Computed values

When orthorhombic ordered Sn₀.₂₅Ge₀.₇₅Se (Cmmm) is calculated with PET-OMAD-S (machine-learned potential), the Hill shear modulus is 28.78 GPa and the Hill-averaged Young's modulus is 73.35 GPa. We ran PET-OMat-S (machine-learned potential) on hexagonal Rh₅La (P6/mmm) and found that its Hill shear modulus is 59.47 GPa, its Hill-averaged Young's modulus is 158.8 GPa, its elastic stiffness c11 is 222.6 GPa, its elastic stiffness c12 is 122.2 GPa, its elastic stiffness c13 is 114.6 GPa and its elastic stiffness c33 is 306.7 GPa. When trigonal Al₃PAsSb (P3m1) is calculated with r2SCAN, the Hill shear modulus is 41.52 GPa, the Hill-averaged Young's modulus is 104.2 GPa, the elastic stiffness c11 is 132.4 GPa, the elastic stiffness c12 is 42.00 GPa and the elastic stiffness c13 is 35.79 GPa. We ran PET-OMat-S (machine-learned potential) on tetragonal NiPtCo₆Fe₆ (P4mm) and found that its Hill shear modulus is 62.57 GPa, its Hill-averaged Young's modulus is 167.6 GPa, its elastic stiffness c11 is 209.9 GPa, its elastic stiffness c12 is 152.1 GPa, its elastic stiffness c13 is 159.6 GPa and its elastic stiffness c33 is 198.5 GPa. When orthorhombic Mn₃CoB₂ (Fmm2) is calculated with MACE-MPA-0 (machine-learned potential), the Hill shear modulus is 163.7 GPa and the Hill-averaged Young's modulus is 394.6 GPa. We ran PBEsol on rhombohedral MgGeO₃ (R32) and found that its Hill shear modulus is 103.0 GPa, its Hill-averaged Young's modulus is 260.6 GPa, its elastic stiffness c11 is 323.2 GPa, its elastic stiffness c12 is 130.8 GPa and its elastic stiffness c13 is 101.3 GPa. When trigonal MgPbSSe (P3m1) is calculated with PET-MAD-S 1.6 (machine-learned potential), the Hill shear modulus is 31.47 GPa, the Hill-averaged Young's modulus is 79.26 GPa, the elastic stiffness c11 is 94.40 GPa, the elastic stiffness c12 is 33.79 GPa, the elastic stiffness c13 is 30.41 GPa and the elastic stiffness c33 is 117.5 GPa. When hexagonal TiSiC₂ (P6₃mc) is calculated with PET-OMat-S+D3(BJ) (machine-learned potential), the Hill shear modulus is 77.12 GPa, the Hill-averaged Young's modulus is 203.2 GPa, the elastic stiffness c11 is 334.9 GPa, the elastic stiffness c12 is 110.2 GPa, the elastic stiffness c13 is 129.7 GPa and the elastic stiffness c33 is 262.6 GPa. When InGaAlSb3 (P3m1) is calculated with PET-OMat-S (machine-learned potential), the Hill shear modulus is 22.53 GPa, the Hill-averaged Young's modulus is 57.42 GPa, the elastic stiffness c11 is 75.33 GPa, the elastic stiffness c12 is 27.22 GPa, the elastic stiffness c13 is 23.07 GPa and the elastic stiffness c33 is 83.80 GPa. When rhombohedral TaVSi₂ (R-3m) is calculated with MACE-MPA-0 (machine-learned potential), the Hill shear modulus is 64.74 GPa, the Hill-averaged Young's modulus is 164.9 GPa, the elastic stiffness c11 is 219.1 GPa, the elastic stiffness c12 is 48.34 GPa, the elastic stiffness c13 is 102.6 GPa and the elastic stiffness c33 is 150.3 GPa. When rhombohedral ordered CdSn₀.₅Ge₀.₅O₃ (R3) is calculated with SevenNet-l3i5 (machine-learned potential), the Hill shear modulus is 70.17 GPa, the Hill-averaged Young's modulus is 182.4 GPa, the elastic stiffness c11 is 293.2 GPa, the elastic stiffness c12 is 138.7 GPa, the elastic stiffness c13 is 96.11 GPa and the elastic stiffness c33 is 178.2 GPa. When rhombohedral ordered Cd₃As₁.₅P₀.₅ (R-3m) is calculated with MACE-MPA-0 (machine-learned potential), the Hill shear modulus is 15.06 GPa, the Hill-averaged Young's modulus is 40.98 GPa, the elastic stiffness c11 is 67.50 GPa, the elastic stiffness c12 is 37.36 GPa, the elastic stiffness c13 is 38.47 GPa and the elastic stiffness c33 is 77.55 GPa. When cubic ordered Sc₀.₂₅In₀.₇₅N (Pm-3m) is calculated with PET-OMat-S (machine-learned potential), the Hill shear modulus is 98.83 GPa, the Hill-averaged Young's modulus is 246.9 GPa, the elastic stiffness c11 is 260.6 GPa, the elastic stiffness c12 is 115.8 GPa and the elastic stiffness c44 is 121.7 GPa. We ran PBE+D3(BJ) on monoclinic ordered Sn₀.₅Ge₀.₅SSe (Pm) and found that its Hill shear modulus is 21.93 GPa, its Hill-averaged Young's modulus is 54.99 GPa and its ν_VRH is 0.254. When PbSiO3 (Cmcm) is calculated with r2SCAN+rVV10, the Hill shear modulus is 79.16 GPa, the Hill-averaged Young's modulus is 199.5 GPa, the ν_VRH is 0.260, the aggregate compressional wave velocity VP is 5.351 km/s and the vt (polycrystal) is 3.046 km/s. When PbSiO3 (amorphous) is measured, the Young's modulus is 44.08 GPa. When tetragonal ordered Sc₀.₅In₀.₅N (P4/mmm) is calculated with PBEsol, the Hill shear modulus is 120.8 GPa, the Hill-averaged Young's modulus is 300.3 GPa, the elastic stiffness c11 is 381.9 GPa, the elastic stiffness c12 is 83.39 GPa and the elastic stiffness c13 is 127.2 GPa.